| crystal | space group | method | result |
|---|---|---|---|
| Fe<sub>2</sub>CoGe | P4/mmm, no. 123 | r2SCAN meta-GGA | interband ε2 (0.5 eV) 37; interband ε2 (0.75 eV) 31; interband ε2 (1 eV) 29; interband ε2 (1.25 eV) 28; interband ε2 (1.5 eV) 21; interband ε2 (2 eV) 16 |
| MgRh3Ge7 | R-3c | r2SCAN meta-GGA | interband ε2 (3 eV) 21; interband ε2 (5 eV) 13 |